Task: estimate the vdW-DF-cx result for BN [Fmm2].
Answer: magnetic moment 0.00 Bohr magnetons per atom

Q: What does r²SCAN give for MgCoNi [Amm2, no. 38]?
A: The magnetic moment is 0.66 Bohr magnetons per atom.

Task: estimate the r2SCAN+U result for Ba3FeOsO7 [Amm2, no. 38] (remark: the magnetic order is undecided).
Answer: magnetic moment 0.17 Bohr magnetons per atom

Q: What does HSE give for Li2CO3 (dilithium carbonate) [P42mc, no. 105]?
A: The magnetic moment is 0.00 Bohr magnetons per atom.

Q: What does r²SCAN give for Sb2O3 (diantimony trioxide) [Pnma, no. 62]?
A: The magnetic moment is 0.00 Bohr magnetons per atom.

Q: What does r2SCAN+U give for NiPd2F6 [P42/mnm, no. 136]?
A: The magnetic moment is 0.00 Bohr magnetons per atom.

Q: What does r2SCAN+U give for Li2MnCrO4 [C2/c, no. 15]?
A: The magnetic moment is 0.00 Bohr magnetons per atom.

Task: estimate the r²SCAN result for FeCo3P2 [Pmn21, no. 31].
Answer: magnetic moment 0.00 Bohr magnetons per atom

Q: What does r2SCAN+rVV10 give for Rb2LiTaO4 [Cmc21, no. 36]?
A: The magnetic moment is 0.00 Bohr magnetons per atom.

Q: What does r2SCAN+U give for KNaV2O6 [C2/c, no. 15]?
A: The magnetic moment is 0.00 Bohr magnetons per atom.

Task: estimate the r²SCAN result for Sr2Ni2GeN [Immm] (remark: the magnetic order is undecided).
Answer: magnetic moment 0.18 Bohr magnetons per atom

Task: estimate the r2SCAN+rVV10 result for K2AgAs [Cmcm, no. 63].
Answer: magnetic moment 0.00 Bohr magnetons per atom

Task: estimate the r2SCAN+rVV10 result for proustite (silver orthothioarsenite).
Answer: magnetic moment 0.00 Bohr magnetons per atom

Q: What does r²SCAN give for TiIrGe [Pnma, no. 62]?
A: The magnetic moment is 0.00 Bohr magnetons per atom.

Task: estimate the r2SCAN+U result for CoTiAs2O6 [P-31c, no. 163].
Answer: magnetic moment 0.00 Bohr magnetons per atom

Q: What does r2SCAN+rVV10 give for LiTl2O2F3 [P-3m1]?
A: The magnetic moment is 0.00 Bohr magnetons per atom.

Q: What does r2SCAN+rVV10 give for Th2N2Po [I4/mmm, no. 139]?
A: The magnetic moment is 0.00 Bohr magnetons per atom.

Q: What does r2SCAN+rVV10 give for Tl2LuYO4 [P3m1]?
A: The magnetic moment is 0.00 Bohr magnetons per atom.

Q: What does r2SCAN+D4 give for HgI2 (mercury(II) iodide) [Pnma, no. 62]?
A: The magnetic moment is 0.00 Bohr magnetons per atom.

Task: estimate the r²SCAN result for CsHfTaO5 [P21/m, no. 11].
Answer: magnetic moment 0.00 Bohr magnetons per atom

Task: estimate the r2SCAN+U result for Cs2CrF6 [Fm-3m] (remark: the magnetic order is undecided).
Answer: magnetic moment 0.22 Bohr magnetons per atom

Task: estimate the GGA-PBE result for Al2SiC3 [P63mc, no. 186].
Answer: magnetic moment 0.00 Bohr magnetons per atom

Q: What does r²SCAN give for Ho3HgN [Cmcm] (remark: 4f moments left out)?
A: The magnetic moment is 0.16 Bohr magnetons per atom.

Q: What does r²SCAN give for CaCo2MnO6 [Cmcm, no. 63]?
A: The magnetic moment is 0.00 Bohr magnetons per atom.

Q: What does GGA-PBE give for NaCl-type rubidium hydride?
A: The magnetic moment is 0.00 Bohr magnetons per atom.

Task: estimate the r²SCAN result for K2Li4Te3 [Pnma, no. 62].
Answer: magnetic moment 0.00 Bohr magnetons per atom

Task: estimate the r²SCAN result for RbTlCl4 [I41/a, no. 88].
Answer: magnetic moment 0.00 Bohr magnetons per atom

Task: estimate the r2SCAN+rVV10 result for Cu2MnSn [Fm-3m, no. 225].
Answer: magnetic moment 1.03 Bohr magnetons per atom
As measured, Cu2MnSn (Fm-3m) has a saturation moment per atom of 1.02 μB.

Q: What does GGA-PBE give for Ag2MnTe2 [Ibam, no. 72]?
A: The magnetic moment is 0.00 Bohr magnetons per atom.

Task: estimate the GGA-PBEsol result for V4WO13 [Pmm2].
Answer: magnetic moment 0.00 Bohr magnetons per atom

Task: estimate the r2SCAN+U result for Fe5Pd2O12 [P-1, no. 2].
Answer: magnetic moment 0.32 Bohr magnetons per atom

Q: What does r2SCAN+rVV10 give for Ba2ThP2S [P-3m1, no. 164]?
A: The magnetic moment is 0.00 Bohr magnetons per atom.